Simulation summary

Crystal	Space group	Theory	DOS within ~0.4 eV of E_F [states/eV per atom]	Spin polarisation near the Fermi level [%]	Maximum local spin moment [μ_B]
NbV3O8	Cmmm	GGA-PBEsol	0.442	80.46	1.031